Simulation summary

mBJ run on AgMg2GaSe2S2 (space group No. 31) finished: calculated band gap = 2.97 eV
DFT (PBEsol) run on titanium orthosilicate(100) surface (space group No. 65), 9.4 Å thin film finished: calculated band gap = 0.64 eV
DFT (PBEsol) run on L10 FeNi(110) surface, 8.7 Å thin film finished: calculated band gap = 0.00 eV
GW (G₀W₀@PBE) run on zinc blende indium phosphide (space group No. 216) finished: calculated band gap = 0.84 eV; vs measured: band gap = 1.42 eV (zincblende, 0 K)